Within DFT (r2SCAN), an orthorhombic Sc3CoC4(100) slab (Immm, #71) is found to have a vacuum work function of 3.67 eV.

Mo2CoB2 (Immm) was studied in DFT (r2SCAN), where its compression modulus equals 327 GPa.